Computed values

Task: estimate the r2SCAN+SOC result for S substituting for Te in NiTe (space group R3m) (1 in 15) (remark: doubtful: it includes the strain energy of another functional's geometry).
Answer: substitution energy -0.12 eV

Q: What does EAM (force field) give for the (101) surface of TiAu4 (space group I4/m) (16.9 Å film)?
A: The specific surface energy is 1.17 J/m2.

Q: What does DFT-HSE06 give for the (110) surface of Ru2CoCuAl2 (space group P4/mmm) (4.1 Å film)?
A: The density of electronic states g(E) within roughly 0.2 eV on either side of the Fermi level is 0.445 states/eV per atom, the spin polarisation in the vicinity of the Fermi level is 14.20 % and the max. atomic spin moment ms is 1.647 μ_B.

Task: estimate the DFT-PBEsol result for monoclinic Mo3Tb2Si4 (010) (space group P21/c) (t_film = 6.8 Å).
Answer: work function Φ 3.30 eV

Q: What does DFT-PBEsol give for monoclinic Tl2Na3Br5 (100) (space group C2/m) (t_film = 18.9 Å)?
A: The ionization energy is 6.08 eV.

Task: estimate the DFT-PBEsol result for orthorhombic RhCa3 (010) (space group Pnma) (t_film = 9.3 Å).
Answer: density of electronic states g(E) within roughly 0.2 eV on either side of the Fermi level 0.435 states/eV per atom

As measured, bulk CdCu2GeSe4 (wurtz-stannite, Pmn21) has a band gap of 1.2 eV (300 K, direct).
Task: estimate the HISS result for wurtzite-stannite CdCu2GeSe4 (010) (t_film = 13.7 Å).
Answer: theoretical energy band gap 1.33 eV

Task: estimate the DFT-HSE06 result for orthorhombic NbLaO4 (110) (space group Cmc21) (t_film = 7.6 Å).
Answer: ionization energy 6.68 eV

Q: What does DFT-HSE06 give for tetragonal Ag8As (space group I4/mmm)?
A: The theoretical energy band gap is 0.00 eV.

Task: estimate the DFT-r2SCAN result for monoclinic Ni4Pt3Co2Fe3 (space group Pm).
Answer: density of electronic states g(E) within roughly 0.4 eV on either side of the Fermi level 0.550 states/eV per atom, spin polarisation in the vicinity of the Fermi level -44.56 % and max. atomic spin moment ms 3.295 μ_B

Q: What does r2SCAN+rVV10 give for monoclinic PtGeS2Se (space group C2/m)?
A: The a is 14.47 angstrom, the b is 3.525 angstrom, the lattice parameter c is 9.415 angstrom and the β (conventional cell) is 109.7 °.

Q: What does DFT-r2SCAN give for a neutral vacant Al site (Vac_Al) in cubic AlCuAgSc (space group F-43m) (32-atom supercell)?
A: The avg. 1NN radial relaxation around the defect (+ outward, − inward) is 0.031 angstrom and the displacement d_max of the most displaced host atom is 0.076 angstrom.